Calculated properties

unsupported (001) nanosheet comprising 6 cationic layers of orthorhombic Pca21-HfO₂, polarization along c, 1×2 surface cell, positive and negative polar surfaces bearing 2 OH⁻ and 2 H⁺ respectively, Be-doped (1 on Hf sites, with 1 O vacancy, per 52 Å² cell), dopants in the surface cation layer on the positive side; PBEsol on r²SCAN+rVV10 geometries (remark: the same calculation in r2SCAN+rVV10 missed its lab check; includes a lasting rearrangement of the host; the doped film is only metastable with the dopants in the middle); segregation energy from the film's middle (negative if favorable): -1.138 eV per Be